First-principles data

the SiCl(ads) layer on TiSi2(131) (C54 phase, Si/Ti-term., a < b < c) (1.11 nm² cell) was studied in optB88-vdW//rev-vdW-DF2 (remark: not checked against measurements), where its coverage-dependent average formation energy per adsorbate, θ = 3.6 nm⁻², relative to SiH4, HCl and H2 in the gas phase equals -1.68 eV, its coverage-dependent average formation energy per adsorbate, θ = 5.4 nm⁻², relative to SiH4, HCl and H2 in the gas phase equals -1.53 eV, its coverage-dependent average formation energy per adsorbate, θ = 7.2 nm⁻², relative to SiH4, HCl and H2 in the gas phase equals -1.42 eV, its coverage-dependent average formation energy per adsorbate, θ = 9.0 nm⁻², relative to SiH4, HCl and H2 in the gas phase equals -1.27 eV and its coverage-dependent average formation energy per adsorbate, θ = 10.0 nm⁻², relative to SiH4, HCl and H2 in the gas phase equals -1.14 eV.

Within optB88-vdW//rev-vdW-DF2, an adlayer of HCOO on Ru(0001) (1.02 nm² cell) (remark: lies above a mixture of thinner and denser layers in rev-vdW-DF2) is found to have a coverage-dependent average formation energy per adsorbate, θ = 2.9 nm⁻², relative to H2O, CH4 and H2 in the gas phase of 0.44 eV and a coverage-dependent average formation energy per adsorbate, θ = 3.9 nm⁻², relative to H2O, CH4 and H2 in the gas phase of 0.42 eV.

Within RPBE//rev-vdW-DF2, surface-bound HCOO on the (110) facet of molybdenum (1.12 nm² cell) (remark: lies above a mixture of thinner and denser layers in rev-vdW-DF2) is found to have a coverage-dependent average formation energy per adsorbate, θ = 5.3 nm⁻², relative to H2O, CH4 and H2 in the gas phase of 1.09 eV and a coverage-dependent average formation energy per adsorbate, θ = 8.9 nm⁻², relative to H2O, CH4 and H2 in the gas phase of 1.69 eV.

the SiCl(ads) layer on MoSi2(110) (tetragonal phase, Mo/Si-term.) (1.25 nm² cell) was studied in rev-vdW-DF2 (remark: not checked against measurements), where its coverage-dependent average formation energy per adsorbate, θ = 0.8 nm⁻², relative to SiH4, HCl and H2 in the gas phase equals -1.57 eV, its coverage-dependent average formation energy per adsorbate, θ = 3.2 nm⁻², relative to SiH4, HCl and H2 in the gas phase equals -1.59 eV, its coverage-dependent average formation energy per adsorbate, θ = 5.6 nm⁻², relative to SiH4, HCl and H2 in the gas phase equals -1.60 eV, its coverage-dependent average formation energy per adsorbate, θ = 7.2 nm⁻², relative to SiH4, HCl and H2 in the gas phase equals -1.55 eV and its coverage-dependent average formation energy per adsorbate, θ = 8.0 nm⁻², relative to SiH4, HCl and H2 in the gas phase equals -1.52 eV.